DFT results

Calculations on the reaction O-H* + Y(MeCp)3 → O-Y(MeCp)2* + MeCpH (first ligand exchange) on α-cristobalite SiO$_2$(101) terminated by 4.9 non-geminal single silanol groups per nm² (1.63 nm² supercell) with r²SCAN+rVV10 yield an Y–O distance for the bond formed in the reaction, in the product of 2.18 angstrom.